1. RuTiSr2O6 (Fm-3m, #225), neutral Sr vacancy, 40-atom host supercell: r2SCAN+D3(BJ)-ATM density of states within about 0.4 eV of the Fermi level 0.142 states/eV per atom, spin polarisation near the Fermi level -90.25 %, net spin moment of the cell 10 μB, largest spin moment on one atom 1.488 μB
2. Sc2HfIr2 (P-3m1): PBEsol density of states within about 0.4 eV of the Fermi level 0.607 states/eV per atom
3. W3ReS2Se6 (Pm), neutral W vacancy (site 1 of 3), 24-atom cell: vdW-DF3-opt1 density of states within about 0.4 eV of the Fermi level 0.464 states/eV per atom
4. fluorite-type PtAl2 (Fm-3m), Mn substituting for Al, 1 in 16: HSE06 density of states within about 0.4 eV of the Fermi level 0.335 states/eV per atom, spin polarisation near the Fermi level -0.37 %, net spin moment of the cell 4.399 μB, largest spin moment on one atom 4.358 μB
5. TiZrHf2N4 (P4/mmm, #123), O-on-N substitution (next to 4 Hf and 2 Zr), site fraction 1/16: PBEsol density of states within about 0.4 eV of the Fermi level 0.375 states/eV per atom
6. ScRh6Ga5 (C2/m), Ge substituting for Ga (site 3 of 3), 1 in 15: r²SCAN density of states within about 0.4 eV of the Fermi level 0.407 states/eV per atom
7. GaNi9Sc2 (P4/mmm, #123), Cu-on-Ni substitution (site 3 of 4), site fraction 1/36: r2SCAN+rVV10 density of states within about 0.4 eV of the Fermi level 0.614 states/eV per atom, spin polarisation near the Fermi level -49.90 %, net spin moment of the cell 7.393 μB, largest spin moment on one atom 0.444 μB
8. Al2Ag6La (P4/mmm, #123), Sn-on-Al substitution, site fraction 1/8: PBEsol density of states within about 0.4 eV of the Fermi level 0.424 states/eV per atom
9. L12 SnNi3: optB86b-vdW density of states within about 0.4 eV of the Fermi level 0.849 states/eV per atom
10. Ge2BiInTe5 (P3m1): LDA density of states within about 0.4 eV of the Fermi level 0.307 states/eV per atom
11. MnCrVTi (P4mm, #99), W-on-Mn substitution, site fraction 1/8: HSE06 (remark: doubtful: this method may have relaxed the cell to another structure than the given one) density of states within about 0.4 eV of the Fermi level 0.768 states/eV per atom
12. Cr4MoHf (F-43m, #216), neutral Hf vacancy, 24-atom host supercell: HSE06 density of states within about 0.4 eV of the Fermi level 0.502 states/eV per atom